Zn2SnO4 (P4122) with 6.25% of the Zn sites occupied by Zr (1.5×10²¹ cm⁻³), charge-neutral periodic doping, site bonded to 6 oxygen atoms, cell fixed to the undoped r2SCAN lattice, dopant site symmetry 2, no spin-orbit interaction by TASK on r2SCAN geometries (remark: the same calculation in HSE06 missed its lab check; another form is close in energy, and other methods may prefer it) => Fermi level relative to the valence band maximum 4.549 eV, upward shift of the absorption onset energy 1.656 eV, electron optical effective mass 0.703 m_0, unscreened plasma energy ħω_p 2.46 eV
GaP (space group F-43m), interstitial H at the Ga core of the Lomer edge dislocation, Burgers vector 1/2⟨110⟩, line along ⟨110⟩, glide plane (001), core structure: 5/7 ring, one defect per 15.4 Å of line by dielectric-dependent r2SCAN hybrid on r2SCAN geometries (remark: the same calculation in r2SCAN missed its lab check in Si; includes the potential of a charged line, which depends on the cell; the crystal between the cell's cores is strongly sheared) => defect–dislocation binding energy for q = +1, positive for attraction 1.74 eV